[r2SCAN] Ge3Si (P3m1, no. 156), V_{Ge}^0 center (site 6 of 9), simulation box of 48 atoms: computed E_LUMO − E_HOMO = 0.000 eV
[LDA] Pb4SnS3Te2 (Fmm2, no. 42): computed E_LUMO − E_HOMO = 0.136 eV
[PBE0] CdZnS2 (P3m1, no. 156), N_{S} center (next to 3 Cd and 1 Zn), 25% N doping: computed E_LUMO − E_HOMO = 0.000 eV
[PBE+D3(BJ)] 4H-SnS2, P_{S} center (site 2 of 2), 1 out of 16: computed E_LUMO − E_HOMO = 0.000 eV
[PBEsol+D3(BJ)] rhombohedral Sb2Se3 (R-3m, no. 166), Se_{Sb}^0 center, simulation box of 35 atoms: computed E_LUMO − E_HOMO = 0.000 eV
[PBEsol+D3(BJ)] Ga2AlPAs2 (P3m1, no. 156), As_{Ga}^0 center (next to 4 As), simulation box of 24 atoms: computed E_LUMO − E_HOMO = 0.000 eV
[GFN1-xTB (tight binding)] Mo4Se7Te (Pm), neutral Se vacancy (site 5 of 7), 24-atom cell (remark: doubtful: it relaxed to a cell whose proportions differ from the given one's by over 8%): computed E_LUMO − E_HOMO = 0.157 eV
[PBE+D3(BJ)] Mo4S5Te3 (P3m1), neutral S vacancy (site 4 of 5), 36-atom cell: computed E_LUMO − E_HOMO = 0.000 eV